Computed values

According to r2SCAN meta-GGA, monoclinic La6FeRu (P21/m, No. 11) has a largest atomic moment of 1.64 μB, a magnetisation of 0.00 T, a size of the spin polarisation at Fermi level of 0.00 % and a lead of parallel spins over the best other order of -11 meV per magnetic atom. At the r2SCAN+U level, monoclinic Ni2ScO3 (P21/m, No. 11) shows a largest atomic moment of 1.67 μB, a magnetisation of 0.00 T and a lead of parallel spins over the best other order of -5 meV per magnetic atom. At the r2SCAN meta-GGA level, hexagonal ZrNb2Fe5 (P63mc, No. 186) shows a largest atomic moment of 2.62 μB, a magnetisation of 1.01 T, a size of the spin polarisation at Fermi level of 18 % and a lead of parallel spins over the best other order of 32 meV per magnetic atom. At the r2SCAN meta-GGA level, rhombohedral Zr4Ta2Mn7 (R-3m, No. 166) (remark: the magnetic order is undecided) shows a largest atomic moment of 3.19 μB, a magnetisation of 0.14 T and a size of the spin polarisation at Fermi level of 4 %. At the r2SCAN meta-GGA level, tetragonal MnFeAl (P4/mmm, No. 123) shows a largest atomic moment of 3.36 μB, a magnetisation of 1.67 T, a size of the spin polarisation at Fermi level of 43 % and a lead of parallel spins over the best other order of 24 meV per magnetic atom. According to HSE06 hybrid DFT, Li15Mn4O(PO4)3P4 (P-42m) has a largest atomic moment of 4.15 μB, a magnetisation of 0.00 T and a lead of parallel spins over the best other order of -388 meV per magnetic atom. At the r2SCAN meta-GGA level, Pr3Lu3CrSbTe (P-62m) (remark: 4f moments left out) shows a largest atomic moment of 3.46 μB, a magnetisation of 0.00 T, a size of the spin polarisation at Fermi level of 0.00 % and a lead of parallel spins over the best other order of -37 meV per magnetic atom. According to r2SCAN+rVV10, tetragonal Ni3BiN (I-4m2, No. 119) (remark: the magnetic order is undecided) has a largest atomic moment of 0.25 μB, a magnetisation of 0.07 T, a size of the spin polarisation at Fermi level of 15 % and a lead of parallel spins over the best other order of 0.0 meV per magnetic atom. At the r2SCAN+rVV10 level, monoclinic Ag2CuO(SeO3) (P21/m, No. 11) shows a largest atomic moment of 0.62 μB. According to r2SCAN meta-GGA, tetragonal Co3ZnGa3 (I4mm, No. 107) (remark: the magnetic order is undecided) has a largest atomic moment of 0.82 μB, a magnetisation of 0.00 T and a size of the spin polarisation at Fermi level of 0.00 %. At the r2SCANh level, V2SbO6 (P42/mnm) shows a largest atomic moment of 1.48 μB, a magnetisation of 0.00 T and a lead of parallel spins over the best other order of -4 meV per magnetic atom. According to r2SCAN+U, triclinic Cu2NiO3 (P-1, No. 2) has a largest atomic moment of 1.64 μB and a magnetisation of 0.00 T. According to r2SCAN meta-GGA, cubic SrCu6O8 (Fm-3m, No. 225) (remark: the magnetic order is undecided) has a largest atomic moment of 0.37 μB, a magnetisation of 0.04 T and a size of the spin polarisation at Fermi level of 4 %. At the r2SCAN meta-GGA level, Mn2CoPd2 (I4/mmm) (remark: the magnetic order is undecided) shows a largest atomic moment of 3.69 μB, a magnetisation of 0.00 T, a size of the spin polarisation at Fermi level of 0.00 % and a lead of parallel spins over the best other order of -2 meV per magnetic atom. According to r2SCAN+rVV10, triclinic Y2NbS5 (P1, No. 1) has a largest atomic moment of 0.53 μB, a magnetisation of 0.00 T and a lead of parallel spins over the best other order of -10 meV per magnetic atom. At the r2SCAN+rVV10 level, triclinic BiRu2O5 (P-1, No. 2) shows a largest atomic moment of 0.26 μB, a magnetisation of 0.00 T and a size of the spin polarisation at Fermi level of 0.00 %. According to r2SCAN+rVV10, trigonal GeTaS4 (P3m1, No. 156) (remark: the magnetic order is undecided) has a largest atomic moment of 0.32 μB, a magnetisation of 0.07 T, a size of the spin polarisation at Fermi level of 60 % and a lead of parallel spins over the best other order of 0.0 meV per magnetic atom. According to r2SCAN+U, Na2CrCl4 (P21/c) has a largest atomic moment of 3.46 μB, a magnetisation of 0.00 T and a lead of parallel spins over the best other order of -2 meV per magnetic atom. According to r2SCAN meta-GGA, trigonal SrMn2PtTe6 (P-3m1, No. 164) (remark: the magnetic order is undecided) has a largest atomic moment of 4.22 μB, a magnetisation of 0.33 T, a size of the spin polarisation at Fermi level of 80 % and a lead of parallel spins over the best other order of 0.0 meV per magnetic atom. According to r2SCAN+rVV10, CoMn2S3 (Cmc21) has a largest atomic moment of 4.08 μB, a magnetisation of 0.00 T and a lead of parallel spins over the best other order of -212 meV per magnetic atom. At the r2SCAN+rVV10 level, hexagonal Ti2MoAs5 (P-6m2, No. 187) (remark: the magnetic order is undecided) shows a largest atomic moment of 0.19 μB, a magnetisation of 0.00 T, a size of the spin polarisation at Fermi level of 0.00 % and a lead of parallel spins over the best other order of -2 meV per magnetic atom. At the r2SCAN meta-GGA level, orthorhombic BaSnRuO5 (Pbam, No. 55) shows a largest atomic moment of 1.09 μB, a magnetisation of 0.00 T and a lead of parallel spins over the best other order of -73 meV per magnetic atom. At the r2SCAN meta-GGA level, Y4B3 (P-31m) (remark: the magnetic order is undecided) shows a largest atomic moment of 0.35 μB, a magnetisation of 0.02 T and a size of the spin polarisation at Fermi level of 8 %. At the r2SCAN meta-GGA level, NiPd7Te (Amm2) (remark: the magnetic order is undecided) shows a largest atomic moment of 1.33 μB, a magnetisation of 0.15 T, a size of the spin polarisation at Fermi level of 23 % and a lead of parallel spins over the best other order of 1 meV per magnetic atom. At the r2SCAN meta-GGA level, monoclinic CuIrO3 (P2/m, No. 10) shows a largest atomic moment of 0.58 μB, a magnetisation of 0.00 T and a size of the spin polarisation at Fermi level of 0.00 %. According to r2SCAN+rVV10, trigonal CrTe3 (P-31m, No. 162) has a largest atomic moment of 3.20 μB, a magnetisation of 0.00 T and a lead of parallel spins over the best other order of -169.3 meV per magnetic atom. According to r2SCAN meta-GGA, tetragonal Ti4VNi2Cu (P4/mmm, No. 123) has a largest atomic moment of 1.50 μB, a magnetisation of 0.00 T, a size of the spin polarisation at Fermi level of 25 % and a lead of parallel spins over the best other order of 11 meV per magnetic atom. At the r2SCAN meta-GGA level, Sr2RuO6I (P4/nmm) (remark: the magnetic order is undecided) shows a largest atomic moment of 0.78 μB, a magnetisation of 0.07 T, a size of the spin polarisation at Fermi level of 2 % and a lead of parallel spins over the best other order of 2 meV per magnetic atom. According to r2SCAN meta-GGA, dhcp FeH (P63/mmc, No. 194) has a largest atomic moment of 2.54 μB, a magnetisation of 2.20 T, a size of the spin polarisation at Fermi level of 66 % and a lead of parallel spins over the best other order of 38 meV per magnetic atom. In experiments on FeH (ε' (double hcp), P63/mmc), the saturation moment per atom is 1.1 μB (0 K, approximate, x about 1). At the r2SCAN+U level, LiV2O5 (Pnma) shows a largest atomic moment of 0.63 μB, a magnetisation of 0.00 T and a lead of parallel spins over the best other order of -5 meV per magnetic atom. At the r2SCAN meta-GGA level, CuPt2ScO6 (P-1) shows a largest atomic moment of 0.64 μB, a magnetisation of 0.00 T and a lead of parallel spins over the best other order of -19 meV per magnetic atom. According to r2SCAN meta-GGA, monoclinic CaMgCoSnS4 (P21/m, No. 11) has a largest atomic moment of 1.74 μB, a magnetisation of 0.00 T and a lead of parallel spins over the best other order of -19 meV per magnetic atom.